DFT results

WC gives WTa2 in I4/mmm (remark: doubtful: it includes the strain energy of another functional's geometry) a formation enthalpy of -0.07 eV/atom. PBEsol gives ZrScSi in P4/nmm a formation enthalpy of -0.67 eV/atom. HSE06 gives TiHfSi4 in Pmma (remark: doubtful: it includes the strain energy of another functional's geometry) a formation enthalpy of -0.58 eV/atom. SCAN predicts that lead hafnate in Ima2 (remark: doubtful: it includes the strain energy of another functional's geometry) has a formation enthalpy of -2.79 eV/atom. revTPSS gives Ti3Te2Se2 in Pm (remark: doubtful: it includes the strain energy of another functional's geometry) a formation enthalpy of -1.06 eV/atom. PBEsol gives Ni3Pd3Co in R3m a formation enthalpy of 0.08 eV/atom. mBEEF predicts that Al6AsSb5 in C2 (remark: doubtful: it includes the strain energy of another functional's geometry) has a formation enthalpy of -0.34 eV/atom. MACE-MPA-0 (machine-learned potential) predicts that HfZr2Fe6Al3 in Immm has a formation enthalpy of -0.29 eV/atom. HSE06 predicts that Sn2Au in C2/c (remark: doubtful: it includes the strain energy of another functional's geometry) has a formation enthalpy of -0.02 eV/atom. Measurements on Sn2Au (ε, Pbca) find a formation enthalpy of -42.43 kJ/mol, or -0.1466 eV/atom (273 K). r²SCAN+D3(BJ) gives SbNS in P2_1/c (remark: doubtful: it includes the strain energy of another functional's geometry) a formation enthalpy of -0.13 eV/atom. r2SCAN predicts that Pd4TaMg3 in P4/mmm has a formation enthalpy of -0.59 eV/atom. r2SCAN predicts that Hf2SiAsTe2 in P-4m2 (remark: doubtful: it includes the strain energy of another functional's geometry) has a formation enthalpy of -0.83 eV/atom. optB88-vdW predicts that β-SnLi has a formation enthalpy of -0.34 eV/atom. In the lab, SnLi (ζ) shows a formation enthalpy of -70.2 kJ/mol. r2SCAN gives In2GaTe2Se in I4mm a formation enthalpy of -0.36 eV/atom. WC gives PdBa2Ge in R3m (remark: doubtful: it includes the strain energy of another functional's geometry) a formation enthalpy of -0.62 eV/atom. r2SCAN predicts that VCu3SSe3 in R3m has a formation enthalpy of -0.62 eV/atom. r²SCAN+D3(BJ) gives Si2S3Se in Cm a formation enthalpy of -0.74 eV/atom. HSE06 predicts that Al4GaP2Sb2As in C2 has a formation enthalpy of -0.44 eV/atom. PET-OMat-S (machine-learned potential) gives Cr2TiTe2S4 in Cm (remark: doubtful: it includes the strain energy of another functional's geometry) a formation enthalpy of -0.68 eV/atom. PET-MAD-S 1.6 (machine-learned potential) gives Ga2AuBa in Cmcm a formation enthalpy of -0.60 eV/atom. PBEsol predicts that HgAg2Yb3Ge3 in Amm2 has a formation enthalpy of -0.57 eV/atom. r²SCAN+SOC gives CuAuSrGe2 in I-4m2 a formation enthalpy of -0.46 eV/atom. r2SCAN predicts that Ti3ZrC2S2 in P3m1 has a formation enthalpy of -1.48 eV/atom. r2SCAN gives Hg3Cd4S6Se in Cm a formation enthalpy of -0.56 eV/atom.